Simulation summary

Task: estimate the binary-encounter-Bethe (BEB) theory on Hartree-Fock orbitals with an ωB97M-V threshold result for gaseous MoCl5(SMe) (name: pentachloro(methanethiolato)molybdenum) (remark: not checked against measurements; its ionization threshold is unsure; spin-contaminated).
Answer: peak value of the total electron ionisation cross-section Q_ion 24.7 Å²

Task: estimate the binary-encounter-Bethe (BEB) theory on G0W0 levels//ωB97X-D3(BJ) result for gaseous FeCp(CO) (name: carbonyl(cyclopentadienyl)iron) (remark: not checked against measurements).
Answer: peak value of the total electron ionisation cross-section Q_ion 19.1 Å² and electron energy at the ionization cross section maximum 82 eV

Task: estimate the binary-encounter-Bethe (BEB) theory on G0W0 levels//ωB97X-D3(BJ) result for gaseous GeHBr3 (name: tribromogermane) (remark: this method missed its lab check).
Answer: peak value of the total electron ionisation cross-section Q_ion 16.2 Å²

Task: estimate the binary-encounter-Bethe (BEB) theory on G0W0 levels//ωB97X-D3(BJ) result for gaseous AlHCl (name: chlorohydridoaluminium) (remark: this method missed its lab check).
Answer: peak value of the total electron ionisation cross-section Q_ion 7.41 Å²

Q: What does binary-encounter-Bethe (BEB) theory on G0W0 levels//ωB97X-D3(BJ) give for gaseous AsMe2(iPr) (name: isopropyldimethylarsine) (remark: this method missed its lab check)?
A: The peak value of the total electron ionisation cross-section Q_ion is 20.0 Å².

Task: estimate the binary-encounter-Bethe (BEB) theory on G0W0 levels//ωB97X-D3(BJ) result for gaseous CFBrI (name: bromofluoroiodomethyl radical) (remark: this method missed its lab check).
Answer: peak value of the total electron ionisation cross-section Q_ion 12.0 Å²

Task: estimate the binary-encounter-Bethe (BEB) theory on G0W0 levels//ωB97X-D3(BJ) result for gaseous MoO2MeCl (name: chloro(methyl)dioxomolybdenum) (remark: not checked against measurements).
Answer: peak value of the total electron ionisation cross-section Q_ion 13.6 Å² and electron energy at the ionization cross section maximum 82 eV

Task: estimate the binary-encounter-Bethe (BEB) theory on G0W0 levels//ωB97X-D3(BJ) result for gaseous Hf(NEtMe)2 (name: bis(ethylmethylamido)hafnium) (remark: not checked against measurements).
Answer: peak value of the total electron ionisation cross-section Q_ion 29.8 Å² and electron energy at the ionization cross section maximum 68 eV

Q: What does binary-encounter-Bethe (BEB) theory on G0W0 levels//ωB97X-D3(BJ) give for gaseous As(SiH3)3 (name: tris(silyl)arsine) (remark: this method missed its lab check)?
A: The peak value of the total electron ionisation cross-section Q_ion is 18.6 Å².

Q: What does binary-encounter-Bethe (BEB) theory on G0W0 levels//ωB97X-D3(BJ) give for gaseous Nb(SH)3 (name: tris(sulfanyl)niobium) (remark: not checked against measurements)?
A: The peak value of the total electron ionisation cross-section Q_ion is 18.9 Å² and the electron energy at the ionization cross section maximum is 60 eV.

Q: What does binary-encounter-Bethe (BEB) theory on G0W0 levels//ωB97X-D3(BJ) give for gaseous GeCl3(OtBu) (name: (tert-butoxy)trichlorogermane) (remark: this method missed its lab check)?
A: The peak value of the total electron ionisation cross-section Q_ion is 25.6 Å².

Task: estimate the binary-encounter-Bethe (BEB) theory on G0W0 levels//ωB97X-D3(BJ) result for gaseous SnF2(NH2)2 (name: diamidodifluorotin) (remark: this method missed its lab check).
Answer: peak value of the total electron ionisation cross-section Q_ion 10.8 Å²